Computed values

At the AM05 level, monoclinic PdPtGeSi (Pm) (remark: doubtful: it includes the strain energy of another functional's geometry) shows an energy of mixing from Pt2GeSi and Pd2GeSi in the Pmc21 structure of -10.74 meV/atom.